## MgRhZr2 in P4mm, at 6 GPa
revTPSS results
electronic density of states near the Fermi level (within about 0.2 eV): 0.465 states/eV per atom
mean Fermi velocity ⟨v_F⟩: 4.171 10⁵ m/s

## ErPdSb in F-43m
DFT-PBEsol results
electronic density of states near the Fermi level (within about 0.2 eV): 2.794 states/eV per atom
mean Fermi velocity ⟨v_F⟩: 0.697 10⁵ m/s
spin polarization P close to the Fermi level: -91.47 %
largest local spin magnetic moment μ_spin: 2.631 Bohr magnetons

## Ti2Pt in I4/mmm
DFT-r2SCAN results
electronic density of states near the Fermi level (within about 0.2 eV): 0.534 states/eV per atom
mean Fermi velocity ⟨v_F⟩: 5.229 10⁵ m/s
orientationally averaged unscreened plasma frequency: 5.144 eV
intraband plasma energy for polarisation parallel to the basal plane: 5.600 eV
Drude plasma energy ħω_p along the c axis: 4.083 eV
(ρλ)_avg over directions: 10.56 10⁻¹⁶ Ω m²

## AlCaRh2Si in I4mm, at 5 GPa
DFT (LDA) results
electronic density of states near the Fermi level (within about 0.2 eV): 0.431 states/eV per atom

## FeTi4 in I4/m
DFT-PBEsol results
electronic density of states near the Fermi level (within about 0.2 eV): 1.300 states/eV per atom
Voigt–Reuss–Hill shear modulus: 53.57 GPa
modulus of elasticity (Hill average): 142.4 GPa
elastic stiffness coefficient c11: 211.3 GPa
elastic stiffness coefficient c12: 107.8 GPa
elastic stiffness coefficient c13: 92.47 GPa

## AgGaMgRh in F-43m
DFT-PBEsol results
electronic density of states near the Fermi level (within about 0.2 eV): 0.454 states/eV per atom
mean Fermi velocity ⟨v_F⟩: 7.276 10⁵ m/s
Voigt–Reuss–Hill shear modulus: 30.25 GPa
modulus of elasticity (Hill average): 84.20 GPa
elastic stiffness coefficient c11: 139.7 GPa
elastic stiffness coefficient c12: 124.4 GPa

## In2MnZr6 in P-62m
DFT-r2SCAN results
electronic density of states near the Fermi level (within about 0.2 eV): 0.956 states/eV per atom

## CaV2Ga4 in I4/mmm
DFT-r2SCAN results
electronic density of states near the Fermi level (within about 0.2 eV): 0.586 states/eV per atom